Calculated properties

Calculations on Os1 P4 Ru1 [P2/m] with r2SCANh yield a calculated min. direct gap of 1.766 eV. Calculations on Ag1 Au1 O4 Sr2 [C2/m] with GGA-PBEsol yield an average volume per atom of 15 Å³ per atom. Calculations on K1 Na2 O3 P1 S1 [Cm] (-1% (001) biaxial strain) with r²SCAN yield a calculated energy gap of 4.7 eV. With PBEsol+D3(BJ), we obtain for CsKBe2Br6 [Cm] (-0.75% biaxial strain in the (100) plane) an average volume per atom of 28 Å³ per atom.